With PBEsol ΔSCF on r2SCAN+rVV10 geometries, we obtain for a surface Zr atom (bonded to 6 O, and to N of the adsorbate; 1.8 Å below the adsorbate-free surface's top heavy atom; one of 2 alike) beside reacted benzotriazole (split into C6H4N3 (on Zr) and H (on O)) on OH-terminated m-ZrO2(-111) (4.5 bridging OH nm⁻²) (coverage 0.75 per nm²) (remark: its lab check passed, but had no case like this; other products may be lower; less sure for a transition metal in a compound) a ΔEB(Zr 3d5/2) relative to the substrate line of 0.01 eV.